Calculated properties

r2SCAN+rVV10 predicts that the reaction O-AlEt2* + H2O → O-AlEt(OH)* + C2H6 (co-reactant's ligand exchange; following O-H* + AlEt3 → O-AlEt2* + C2H6; the grafted Al is bonded to two O of the surface) on hydroxylated monoclinic ZrO2(-111), with 4.5 bridging OH per nm² (1.33 nm² cell) has a top of the slab's occupied states referenced to vacuum before the step of -6.01 eV, a lowest unoccupied eigenvalue of the slab prior to the step (E<sub>vac</sub> = 0) of -2.36 eV and a change in the slab's outward dipole per supercell on going from the initial surface to the saddle point of 0.02 e Å.

r2SCAN+rVV10 predicts that the reaction Si-H* + SiH2(NMe2)2 → Si-SiH2(NMe2)* + HNMe2 (ligand exchange on a hydrogen-ended surface) on H:Si(100)-2×1 with both atoms of every dimer singly terminated (1.18 nm² cell) (remark: its k-points omit Γ, so the gap may be too wide) has a top of the slab's occupied states referenced to vacuum before the step of -5.25 eV, a lowest unoccupied eigenvalue of the slab prior to the step (E<sub>vac</sub> = 0) of -3.56 eV and a post-reaction HOMO level of the slab relative to E<sub>vac</sub> (any gaseous by-product removed) of -5.00 eV.

r2SCAN+rVV10 gives the reaction Ge-O-H* + Ti(OMe)4 → Ge-O-Ti(OMe)3* + MeOH (next cycle's ligand exchange; following O-H* + GeCl4 → O-GeCl3* + HCl and then O-GeCl3* + H2O → O-GeCl2(OH)* + HCl and then O-GeCl2(OH)* + H2O → O-GeCl(OH)2* + HCl and then O-GeCl(OH)2* + H2O → O-Ge(OH)3* + HCl; the grafted Ge is bonded to one O of the surface) on α-cristobalite SiO2(101) with 4.9 single silanols per nm² (1.63 nm² cell) a top of the slab's occupied states referenced to vacuum before the step of -8.07 eV, a lowest unoccupied eigenvalue of the slab prior to the step (E<sub>vac</sub> = 0) of -1.61 eV and a change in the slab's outward dipole per supercell on going from the initial surface to the saddle point of 0.31 e Å.

r2SCAN+rVV10 gives the reaction O-H* + O-Y(OH)2* → (O)2Y(OH)* + H2O (condensation; following O-H* + YCp3 → O-Y(C5H5)2* + CpH and then O-Y(C5H5)2* + H2O → O-Y(C5H5)(OH)* + CpH and then O-Y(C5H5)(OH)* + H2O → O-Y(OH)2* + CpH; the grafted Y is bonded to one O and two OH of the surface) on hydroxylated α-Al<sub>2</sub>O<sub>3</sub>(0001), with 15.3 bridging OH per nm² (1.37 nm² cell) a post-reaction HOMO level of the slab relative to E<sub>vac</sub> (any gaseous by-product removed) of -5.70 eV, a lowest unoccupied orbital energy of the slab on the vacuum scale after the step, once any gaseous product has left of -1.08 eV and a μ<sub>after</sub> − μ<sub>before</sub> for the surface in this step (per cell, outward component, without any gaseous product) of -0.11 e Å.

r2SCAN+rVV10 gives the etch step (*N)(*O)2Si(NH2) + HF(g) + H2O(g) → (*N)(*O)SiF(NH2) + *OH + H2O(g) (HF breaking the Si-O back bond, with H2O as the proton's relay) on a-Si<sub>2</sub>N<sub>2</sub>O (1.7 NH<sub>2</sub> nm⁻², 3.4 OH nm⁻², 3.4 NH nm⁻²) (at the Si that starts bonded to O at 1.63, O at 1.64, N at 1.71 and N at 1.72 Å, whose 1.63 Å bond breaks, 1.18 nm² cell) (remark: one patch of a glass that a learned potential made; one site of one small amorphous model; the surface is metastable, as it has a lower form) a highest occupied orbital energy of the initial slab on the absolute vacuum scale of -5.58 eV and a vacuum-referenced lowest unoccupied eigenvalue of the slab prior to the step of -1.15 eV.

r2SCAN+rVV10 predicts that the etch step CH3Cl(g) → CH3 (on 1 As) + Cl (on 1 In) (CH3Cl breaking its C-Cl bond) on (110) face of InAs with no preadsorbed species (1.57 nm² cell) (remark: its k-points omit Γ, so the gap may be too wide) has a highest occupied orbital energy of the initial slab on the absolute vacuum scale of -5.40 eV and a vacuum-referenced lowest unoccupied eigenvalue of the slab prior to the step of -3.72 eV.

r2SCAN+rVV10 predicts that the reaction Cl* + H* → HCl(g) (recombinative desorption) at two bonded surface atoms (Al-Cl and As-H) on otherwise clean AlAs(110) (1.36 nm² cell) (remark: its k-points omit Γ, so the gap may be too wide) has a top of the slab's occupied states referenced to vacuum before the step of -5.97 eV, a lowest unoccupied eigenvalue of the slab prior to the step (E<sub>vac</sub> = 0) of -4.06 eV and a post-reaction HOMO level of the slab relative to E<sub>vac</sub> (any gaseous by-product removed) of -5.81 eV.

r2SCAN+rVV10 gives the etch step (*N)2(*NH)SiBr + HCl(g) → (*N)2(*NH)SiCl + HBr(g) (HCl replacing Br) on β-Si<sub>3</sub>N<sub>4</sub>(0001) slab capped with 6.0 NH<sub>2</sub>/nm² and 6.0 NH/nm² (1.50 nm² cell) a highest occupied orbital energy of the initial slab on the absolute vacuum scale of -4.57 eV, a vacuum-referenced lowest unoccupied eigenvalue of the slab prior to the step of -0.64 eV, an E<sub>HOMO</sub> of the reacted slab (E<sub>vac</sub> = 0, any gas product removed) of -4.51 eV and a bottom of the slab's unoccupied states relative to vacuum at the end of the step, with any evolved gas removed of -0.60 eV.